Calculations on Li on Al's site next to a vacancy of N in wurtzite AlN (P63mc) (charge +2, spin 1/2, about Cs symmetry, nucleus: N with 4 Al at 1.87 to 1.90 Å, 2.91 Å from the atom with the most spin) with hybrid DFT (HSE06) yield an isotropic ¹⁴N hfcc of 2.56 MHz, a dipolar hyperfine coupling T of ¹⁴N (A∥ = A_iso + 2T) of 2.51 MHz, a ¹⁴N NQCC of 0.24 MHz, an asymmetry parameter of the electric-field-gradient (EFG) tensor of 0.33, a Voronoi spin population of the atom of 0.043 electrons and an integrated s spin density inside the atomic PAW sphere of 0.002 electrons.